MgHf2N3 in C2/m by r2SCAN meta-GGA => formation energy -1.75 eV per atom